isolated neutral Br–Kr atom pair, lowest electronic state found, relative to the separate atoms | scalar-relativistic PBE0 (remark: not checked against measurements) | interaction potential at an internuclear distance of 0.3 Å: 8092.0 eV | interaction potential at an internuclear distance of 0.35 Å: 5469.7 eV | interaction potential at an internuclear distance of 0.4 Å: 3804.4 eV | interaction potential at an internuclear distance of 0.45 Å: 2717.4 eV | interaction potential at an internuclear distance of 0.5 Å: 2012.0 eV | interaction potential at an internuclear distance of 0.6 Å: 1121.6 eV
isolated neutral Sc–Cs atom pair, lowest electronic state found, relative to the separate atoms | scalar-relativistic CCSD(T) (remark: not checked against measurements) | interaction potential at an internuclear distance of 0.4 Å: 3562.7 eV | interaction potential at an internuclear distance of 0.45 Å: 2603.1 eV | interaction potential at an internuclear distance of 0.5 Å: 1932.1 eV | interaction potential at an internuclear distance of 0.6 Å: 1081.1 eV | interaction potential at an internuclear distance of 0.7 Å: 647.7 eV | interaction potential at an internuclear distance of 0.8 Å: 417.4 eV
isolated neutral P–Ti atom pair, lowest electronic state found, relative to the separate atoms | scalar-relativistic Hartree-Fock (remark: not checked against measurements) | interaction potential at an internuclear distance of 0.15 Å: 11378.2 eV | interaction potential at an internuclear distance of 0.2 Å: 6519.9 eV | interaction potential at an internuclear distance of 0.25 Å: 4155.2 eV | interaction potential at an internuclear distance of 0.3 Å: 2830.6 eV | interaction potential at an internuclear distance of 0.35 Å: 1932.1 eV | interaction potential at an internuclear distance of 0.4 Å: 1358.4 eV
isolated neutral Kr–Nb atom pair, lowest electronic state found, relative to the separate atoms | scalar-relativistic LDA (remark: not checked against measurements) | interaction potential at an internuclear distance of 1.3 Å: 56.85 eV | interaction potential at an internuclear distance of 1.4 Å: 38.21 eV | interaction potential at an internuclear distance of 1.5 Å: 25.61 eV | interaction potential at an internuclear distance of 1.6 Å: 17.13 eV | interaction potential at an internuclear distance of 1.8 Å: 7.385 eV | interaction potential at an internuclear distance of 2 Å: 2.751 eV
isolated neutral Si–Re atom pair, lowest electronic state found, relative to the separate atoms | scalar-relativistic Hartree-Fock (remark: not checked against measurements) | interaction potential at an internuclear distance of 0.6 Å: 820.5 eV | interaction potential at an internuclear distance of 0.7 Å: 486.4 eV | interaction potential at an internuclear distance of 0.8 Å: 303.4 eV
isolated neutral Cr–Br atom pair, lowest electronic state found, relative to the separate atoms | scalar-relativistic MP2 (remark: not checked against measurements; less sure, as one determinant describes the pair poorly) | interaction potential at an internuclear distance of 1.1 Å: 72.35 eV
isolated neutral Mo–Cs atom pair, lowest electronic state found, relative to the separate atoms | scalar-relativistic LDA (remark: not checked against measurements) | interaction potential at an internuclear distance of 1.4 Å: 53.43 eV | interaction potential at an internuclear distance of 1.5 Å: 35.40 eV | interaction potential at an internuclear distance of 1.6 Å: 23.23 eV | interaction potential at an internuclear distance of 1.8 Å: 9.516 eV | interaction potential at an internuclear distance of 2 Å: 3.566 eV | interaction potential at an internuclear distance of 2.2 Å: 1.256 eV
isolated neutral Mn–Zn atom pair, lowest electronic state found, relative to the separate atoms | scalar-relativistic CCSD(T) (remark: not checked against measurements; less sure, as one determinant describes the pair poorly) | interaction potential at an internuclear distance of 1.2 Å: 39.25 eV | interaction potential at an internuclear distance of 1.8 Å: 4.691 eV